HSE06 gives Cl on the Se site (site 1 of 2) in NaRhSe2 (sodium rhodium selenide) in No. 160 (7.14% Cl doping) a calculated max. energy gap near EF of 1.410 eV and a calculated energy gap between occupied and unoccupied states of 0.000 eV.
HSE06 gives a neutral Se vacancy (next to 1 Cd and 3 Zn) in MgCdZn6Se8 (magnesium cadmium zinc selenide) in No. 115 (32 atoms/cell) a calculated max. energy gap near EF of 2.404 eV and a calculated energy gap between occupied and unoccupied states of 2.404 eV.
DD-RSH-CAM predicts that Ga2Cd3GeO8 in No. 8 has a calculated max. energy gap near EF of 3.140 eV and a calculated energy gap between occupied and unoccupied states of 3.140 eV.
HSE06 gives P on the S site in CdHgSTe in No. 160 (1 of 7 replaced) a calculated max. energy gap near EF of 0.202 eV and a calculated energy gap between occupied and unoccupied states of 0.000 eV.
HSE06 predicts that a neutral Cu interstitial in K4CdBr6 in R-3c (44-atom cell) has a calculated max. energy gap near EF of 2.682 eV, a calculated energy gap between occupied and unoccupied states of 0.814 eV, a net μ_spin per cell of 1 μ_B and a highest spin magnetic moment among all atomic sites of 0.311 μ_B.
HSE06 gives a neutral O vacancy (site 2 of 4) in MgZrNb2O8 (magnesium zirconium niobium oxide) in No. 5 (24 atoms/cell) a calculated max. energy gap near EF of 2.694 eV and a calculated energy gap between occupied and unoccupied states of 1.764 eV.
DD-RSH-CAM predicts that N on the O site (next to 1 Ge and 2 Zr) in TiZr2GeO8 in No. 65 (1 of 32 replaced) has a calculated max. energy gap near EF of 3.694 eV, a calculated energy gap between occupied and unoccupied states of 3.694 eV, a net μ_spin per cell of 1 μ_B and a highest spin magnetic moment among all atomic sites of 0.698 μ_B.
r²SCAN0 gives W on the Hg site in alpha-mercury sulfide (1 of 12 replaced) (remark: doubtful) a calculated max. energy gap near EF of 0.686 eV. Experiment gives undoped HgS (red HgS, P3121) a band gap of 2.1 eV.